crystal & space group & system & method & theoretical E$_{gap}$ [eV] \\
\hline
Cu$_{2}$Pd$_{3}$ & R-3m, no. 166 & - & HISS & 0.00 \\
Mn3Fe3Ge2 & Pmmm & 1 + 1 superlattice & r2SCAN meta-GGA & 0.00 \\